DFT-PBEsol gives ZrSi$_{5}$N$_{8}$ in F$\bar{4}$3m a static k value of 15.6.
DFT-r2SCAN predicts that Na$_{2}$ScTiO$_{4}$ in P2/m (under biaxial strain of +2.4% in the (001) plane) has a cell parameter a of 5.505 Å, a lattice parameter b of 3.163 Å, a c-axis lattice parameter of 5.607 Å, a crystal density of 3.645 g cm⁻³, a mean NN distance of 2.182 Å and a minimum first-shell coordination distance d$_{min}$ of Ti of 2.089 Å.
DFT-r2SCAN predicts that Fe$_{5}$Ir in Amm2 (+0.75% [100]/[001] shear strain) (remark: doubtful) has a magnetic moment per atom of 2.23 μB/atom.
DFT (LDA) predicts that W$_{2}$As$_{2}$Se in R$\bar{3}$m has a DOS within ~0.2 eV of E$_{F}$ of 0.463 states/eV per atom.
PET-OMat-S (machine-learned potential) gives Y$_{3}$Au$_{2}$Pd$_{3}$ in P$\bar{6}$2m an average volume per atom of 21.4 Å^3/atom.
DFT-r2SCAN predicts that CaFeAgSi2 in I-4m2 (remark: not the ground state; doubtful) has an average volume per atom of 17.8 Å^3/atom.
PET-MAD-S 1.6+D3(BJ) (machine-learned potential) gives C3H5I5NNb in Pna21 a lowest optical-branch frequency at the BZ center (negative for an imaginary mode) of 11.32 cm⁻¹.
DFT-HSE06 predicts that Ba8Cd3Cu3Zn2 in P1 has an E$_{f}$ of -0.14 eV/atom.